Calculated properties

Q: What does r2SCAN+rVV10 give for polar orthorhombic (Pca21) Hf0.5Zr0.5O2 with Mn on 6.25% of the cation sites and compensating vacancies on 3.12% of the O sites (stress-free, one quasi-random Hf15Zr15Mn2O62 cell, uniform polarization reversal through the tetragonal structure)?
A: The mean travel of the anions relative to the cations is 0.507 Å and the effective charge of an anion over its travel is -1.96 e.

Q: What does PBEsol give for the band of the rock of CH3 bonded to Si (the highest in wavenumber of 3 such; 3 modes per cell) at the reacting site after the step Si-H* + SiMe3Cl → Si-SiMe3* + HCl on (2×1)-reconstructed Si(100) surface with each dimer atom capped by a single H (1.2 nm² cell) (remark: the product may have lower forms)?
A: The harmonic wavenumber (intensity-weighted mean) is 820 cm-1.

Q: What does PBEsol on HSE06 geometries give for a Cr-for-Si substitution (CrSi) in 4H-silicon carbide (4H polytype, charge +1, spin 1/2, on the hexagonal site of Si, about C1 symmetry, nucleus: Cr with 4 C at 1.89 to 1.90 Å, part of the defect and with the most spin)?
A: The net spin on the atom (in its Voronoi cell) is 1.042 electrons.

Task: estimate the CCSD(T)//PBE0-D3(BJ) result for the gas-phase reaction WO3 → WO2 + O (remark: not checked against measurements).
Answer: reaction enthalpy at 298 K 577.4 kJ/mol

Q: What does r2SCAN+rVV10 give for initially clean Cu(111) after adsorption of 13.7 N atoms per nm² (0.66 nm² cell) (remark: a rebuilt layer, which a real surface needn't reach; from a provisional projection)?
A: The mean N-Cu ICOHP (added N bonded to 6 Cu, with at least one of those over 0.6 Å above it) is -2.58 eV and the mean N-Cu bond order ICOBI (added N bonded to 6 Cu, with at least one of those over 0.6 Å above it) is 0.31.

Task: estimate the r2SCAN on r2SCAN+rVV10 geometries result for a free-standing (011) film of 8 cation layers cut from polar orthorhombic (Pca21) ZrO2 (polar axis c, with 1 H2O taken up on each face and 1 × (H⁺ taken off on the positive face and H⁺ added on the negative face) per 38 Å² cell) (remark: not checked against measurements).
Answer: surface energy (mean of both faces, relative to the crystal and free H2O at 0 K) 0.80 J/m2, energy relative to the bulk monoclinic (P21/c) phase and free H2O at 0 K 287.2 meV per cation and energy of the crystal that it was cut from relative to the bulk monoclinic (P21/c) phase 50.0 meV per cation

Task: estimate the binary-encounter-Bethe (BEB) theory on Hartree-Fock orbitals with an ωB97M-V threshold result for gaseous SiMe2Cl2 (name: dichlorodimethylsilane) (remark: not checked against measurements).
Answer: electron-impact ionization rate coefficient (Maxwellian electrons, kT = 2 eV) 1.9e-16 m³/s, electron-impact ionization rate coefficient (Maxwellian electrons, kT = 3 eV) 2e-15 m³/s, electron-impact ionization rate coefficient (Maxwellian electrons, kT = 5 eV) 1.6e-14 m³/s and electron-impact ionization rate coefficient (Maxwellian electrons, kT = 10 eV) 9.4e-14 m³/s

Task: estimate the LDA result for SrSnO3 in its perovskite form ((111) film at +2% biaxial strain, space group P21/c, pseudocubic axes a ≤ b ≤ c, single domain at 0 K and fixed strain) (remark: not checked against measurements).
Answer: mean static permittivity 16.9, static permittivity normal to the film 15.5, static permittivity along a 16.3, static permittivity along b 16.3 and static permittivity along c 18.1